Calculated properties

Ni3TlF7 (space group Imma, no. 74); PBE+U; volume: 13.2 Å³ per atom
SrPbNF (space group R3m, no. 160); HSE06@PBE; calculated smallest direct gap: 2.375 eV
ordered In0.5Ga0.5Se0.75Te0.25 (space group P3m1, no. 156); PBE+D3(BJ); formation energy: -0.43 eV per atom
MnCdTe2 (space group P4/mmm, no. 123); DFT-r2SCAN (remark: not the ground state); density of states within about 0.2 eV of the Fermi level: 0.207 states/eV per atom; mean Fermi velocity: 5.514 10⁵ m/s; spin polarisation near the Fermi level: 78.71 %; largest spin moment on one atom: 4.379 μB